First-principles data

optB88-vdW//r2SCAN+rVV10 gives (tert-butylimido)tris(dimethylamido)tantalum adsorbed on a full inhibitor layer of (dimethylamino)trimethylsilane (bound by SiMe3(NMe2) → SiC5H14N* + ½ H2; 1.9 per nm²), less one molecule per cell, on bare Ru(0001) slab (1.57 nm² supercell) (remark: not checked against measurements) a non-dissociative adsorption energy (negative if bound) of -1.94 eV.
optB88-vdW//r2SCAN+rVV10 gives pentakis(dimethylamido)tantalum adsorbed on a full inhibitor layer of (dimethylamino)trimethylsilane (bound by SiMe3(NMe2) + H* → SiC3H9* + C2H7N; 2.8 per nm²) on amorphous SiO2 surface with an OH density of 4.1 nm⁻² (1.45 nm² supercell) (remark: not checked against measurements; one patch of a glass that a learned potential made; the slab has a lower form) a non-dissociative adsorption energy (negative if bound) of -0.94 eV.
HSE06-D3(BJ)//r2SCAN+rVV10 gives H2 adsorbed on amorphous Si3N4 with 4.3 NH2 and 4.3 NH per nm², carrying the product of N-H* + Ru(EtCp)2 → N-Ru(EtCp)* + EtCpH (1.16 nm² cell) (remark: not checked against measurements; one patch of a glass that a learned potential made; the precursor's own reaction is doubtful; the slab has a lower form) a non-dissociative adsorption energy (negative if bound) of -0.14 eV.
rev-vdW-DF2//r2SCAN+rVV10 predicts that methoxo(methyl)bis(methylcyclopentadienyl)hafnium adsorbed on a full inhibitor layer of acetic acid (bound by AcOH → C2H3O2* + ½ H2; 7.4 per nm²), less one molecule per cell, on bare W(110) (1.48 nm² cell) (remark: not checked against measurements) has a non-dissociative adsorption energy (negative if bound) of -0.46 eV.